Calculated properties

SnHgBa [P6_3/mmc, hexagonal] | r²SCAN+rVV10 (remark: only rough, in a semimetal) | middle principal plasma frequency normalised by the highest: 1
ZrNi2Al5 [I4/mmm] | r2SCAN | ρph(300 K) along the best-conducting direction (r2SCAN): 11.41 μΩ cm | maximum-to-minimum directional resistivity ratio from the r²SCAN functional: 2.22 | ρph(77 K) from Ziman's formula with r2SCAN: 1.60 μΩ cm | temperature coefficient of resistivity (TCR) due to electron-phonon scattering at 300 K, calculated with r2SCAN: 0.388 % per K | Drude relaxation time at 300 K: 19.9 fs | r2SCAN plasma frequency: 4.20 eV